{"compound": "dried amorphous SiO2 substrate with exposed, strained silicon sites and 1.4 × 10¹⁴ free OH groups per cm²", "system": "C atom (bonded to 3 H and C; one of 3 alike) of intact adsorbed (2,4-dimethylpentadienyl)(ethylcyclopentadienyl)ruthenium, surface coverage 0.69 nm⁻²", "method": "r2SCAN+rVV10", "remark": "one small patch, and a learned potential made the glass; the surface is metastable, as it has a lower form", "smallest bond length d(C–H) [Å]": 1.09, "maximum C–H bond length [Å]": 1.10, "C–C bond length [Å]": 1.50, "vertical position with respect to the top non-H surface atom prior to adsorption [Å]": 0.4}